Q: What does DFT-PBEsol give for an added P atom in CoSi (space group P213) (having taken the site of one Si, which it pushed off) (remark: not checked against measurements; a lower pair with a displaced host atom isn't counted; may not be converged with the cell's size)?
A: The defect formation energy relative to the lowest-energy P site at the Co-rich limit where a native defect becomes spontaneous is 6.74 eV, the defect formation energy relative to the lowest-energy P site at the Si-rich limit where a native defect becomes spontaneous is 4.70 eV and the relative formation energy of P (most stable site = 0) at chemical potentials midway between the two limits is 5.72 eV.